Calculated properties

When a freestanding (001)-oriented ZrO2 thin film 6 cation layers thick, cut from the ferroelectric orthorhombic Pca2_1 phase (c as polar axis, both surfaces NH-substituted (1 NH for 1 O per 27 Å² on each), P+ and P− faces as cut) is calculated with LDA on r2SCAN+rVV10 geometries (remark: not checked against measurements; the film left that phase as it relaxed, and what it became depends on the search; rough, as the bare film leaves this phase), the energy change from the bare film (per O replaced by NH, taking up NH3 and giving off H2O, negative if favorable) is 1.071 eV. When the reaction Si-N + HBr → Si-Br + H-N of one molecule with one Si-N bond in amorphous SiOCN containing 11 atomic percent hydrogen (modeled as Si40O40N18C10H14) (for one 1.75 Å Si–N bond giving a low transition state and a low product, where the attacked Si has 2 O and 2 N nearest neighbours and the leaving N has 3 Si at 125° and 126° to the bond) is calculated with PBE0-D3(BJ) on r2SCAN+rVV10 geometries (remark: the glass is a bond-switching model), the computed gap of the cell at Γ (before the molecule comes) is 6.04 eV, the computed gap of the cell at Γ (with the molecule beside it, before it reacts) is 6.04 eV and the computed gap of the cell at Γ (in the product) is 6.11 eV. We ran harmonic transition-state theory on RPBE//rev-vdW-DF2 on the reaction SiHCl3* → SiCl3* + H* on Co/Si-terminated CoSi(100) precovered with 1.3 iPr-amd per nm² (1.56 nm² cell, iPr-amd: N,N'-diisopropylacetamidinate) (remark: may be too fast, as any rise to the separated fragments isn't counted; the reactant is unbound in this method, so this means little) and found that its log10 of the forward rate constant in s⁻¹ (200 °C) is 7.4, its log10 of the forward rate constant in s⁻¹ (300 °C) is 8.3 and its log10 of the forward rate constant in s⁻¹ (400 °C) is 9.0. When B–O bond scission via acidic hydrolysis with H3O⁺(aq) in the B(OH)2–OSi(OH)3 cluster model of borosilicate glass (associative pathway, 6 additional explicit waters, etchant concentration 1 mol/L) is calculated with ωB97M-V/C-PCM//B3LYP-D4 (remark: this method missed its lab check; probably too high, as the hydronium must stay beside the bond), the Gibbs energy of the reactant complex relative to the separated reactants (25 °C) is 15.0 kJ/mol, the Gibbs energy of the first transition state relative to the separated reactants (B-O forms, 25 °C) is 51.1 kJ/mol, the Gibbs energy of the first intermediate relative to the separated reactants (adduct, 25 °C) is 44.4 kJ/mol, the Gibbs energy of the second intermediate relative to the separated reactants (adduct, 25 °C) is 58.1 kJ/mol and the Gibbs energy of the product complex relative to the separated reactants (25 °C) is 35.0 kJ/mol. We ran LAK on r2SCAN geometries on an In atom (bonded to 6 O at 2.13 to 2.53 Å) in amorphous phase of In-Ga-Zn-O with 4:1:1 cation stoichiometry (melt-quench model no. 7, without defects) (remark: such values missed their lab check, which had only other elements; a learned potential made the glass) and found that its quadrupole coupling C_Q of ¹¹⁵In is 168 MHz. We ran r2SCAN meta-GGA on a Zn-on-Ti substitution in TiRu in Pm-3m and found that its Bader charge of Zn is 0.16 e, its magnetic moment of Zn is 0 μB, its relaxation volume is -2.2 Å³, its shortest Zn-Ru distance is 2.69 Å and its shortest Zn-Ti distance is 3.00 Å. When Ge(GeH3)Cl2⁻ formation by electron attachment to gas-phase Ge(GeH3)Cl3 with loss of a neutral chlorine atom is calculated with CCSD(T)//ωB97X-D3(BJ) (remark: not checked against measurements), the thermochemical threshold energy at 0 K is 0.78 eV. When V_O near the a-HfO2/a-SiO2 interface, model 2 (5.4 Å into the amorphous HfO2 from interface 1, total charge 0, reaction: among the atoms of the O vacancy + H2, a step that breaks Hf-H, Hf-H, Hf-H and Hf-O and forms Hf-H, Hf-H, Hf-O, Hf-H and Hf-O) is calculated with r2SCAN+rVV10 + transition-state theory with a kT/h prefactor (remark: one path at one site in one model; a more direct path may be much lower; not checked against measurements), the log10 of the zero-point-corrected forward rate per second (at 125 °C) is -1.9, the log10 of the zero-point-corrected forward rate per second (at 400 °C) is 4.4, the log10 of the zero-point-corrected reverse rate per second (at 125 °C) is -2.3 and the log10 of the zero-point-corrected reverse rate per second (at 400 °C) is 4.2.